DFT results

LDA gives trigonal Al<sub>5</sub>InAs<sub>6</sub> (space group #162) (-2% uniaxial strain parallel to [1-100]) a density of states within about 0.4 eV of the Fermi level of 0.304 states/eV per atom, an energy relative to the unstrained cell of 1.594 meV/atom and a uniaxial stress, positive in tension of -1.459 GPa.

LDA gives monoclinic Y<sub>3</sub>AsSe<sub>2</sub> (space group #12) a density of states within about 0.4 eV of the Fermi level of 0.420 states/eV per atom.